First-principles data

| compound | symmetry | method | magnetisation [T] | spin polarisation at Fermi level [%] |
|---|---|---|---|---|
| Co6IrPt | P-6m2 | DFT (r2SCAN) | 1.53 | -62 |